Computed values

Compound  System  Method  Remark  Core-level C 1s binding-energy shift (relative to C bonded to 3 H and N in gaseous Ga(NMe2)3) [eV]
α-cristobalite SiO2(101) with 4.9 single silanols per nm²  C atom (in C6H19GaN3; bonded to 3 H and N; C-N 1.44 Å; one of 4 alike) of reacted Ga(NMe2)3 (turned into C6H19GaN3 (with H from the slab, on O)), coverage 0.61 per nm²  PBEsol ΔSCF on r2SCAN+rVV10 geometries  not checked against measurements; other products may be lower  0.27